Simulation summary

formula  space group  case  method  total net spin on hydrogen atoms [electrons]  total net spin on nitrogen atoms [electrons]  total net spin on oxygen atoms [electrons]  total net spin on silicon atoms [electrons]
Si2N2O  Cmc21  vacancy of O next to interstitial H, charge -2, spin 1/2, about C1 symmetry  r2SCAN on HSE06 geometries  0.04  0.25  0.07  0.63